Computed values

Within r2SCAN, an O atom (bonded to 1 In, 1 Ga and 1 Zn; 3.30 Å from the defect) at an O vacancy holding one H (charge +1; as H on metal; the missing O was bonded to 1 In and 2 Ga; nearest metals Ga at 1.8 Å, Ga at 2.2 Å, In at 3.3 Å, In at 3.4 Å and Ga at 3.5 Å) in amorphous In-Ga-Zn-O (In:Ga:Zn = 1:2:1) (remark: such values missed their lab check; a learned potential made the glass) is found to have a quadrupole coupling C_Q of ¹⁷O of 3.83 MHz and a field-gradient asymmetry η of 0.60.